optB88-vdW predicts that ruthenium incorporated on the germanium sublattice (RuGe) in wurtzite-derived MgGeN2 (site fraction 1/8) (remark: doubtful: it includes the strain energy of another functional's geometry) has a substitutional energy of 3.15 eV.
PBEsol gives the SnTe (10-10) surface (space group No. 194) (film thickness 11.2 Å) an average nearest-neighbor distance ⟨dNN⟩ of 3.066 Å, a slab thickness between the outermost nuclei of 9.801 Å and a smallest interatomic separation of 3.036 Å.
HSE06 predicts that gold incorporated on the aluminum sublattice (AuAl) in Cr3Si-type Nb3Al (site fraction 1/8) has a substitutional energy of 0.09 eV.
r2SCAN predicts that the RuNi2Cu2 (0001) surface (space group No. 166) (film thickness 10.2 Å) has an average nearest-neighbor distance ⟨dNN⟩ of 2.485 Å, a slab thickness between the outermost nuclei of 8.080 Å and a smallest interatomic separation of 2.472 Å.
BEEF-vdW gives HCrO2 (space group No. 7) a largest atomic spin magnetic moment of 2.760 Bohr magnetons.
PET-MAD-S 1.6+D3(BJ) (machine-learned potential) predicts that AtBr2Cl (space group No. 36) has a cell volume per atom of 33.5 A^3/atom.
r2SCAN gives Ba2STe (space group No. 59) a heat of formation of -2.24 eV atom⁻¹.
HSE06+D3 gives a freestanding sheet of ZrSnS4 (space group No. 15) (layer number N = 1) an EA of 5.51 eV.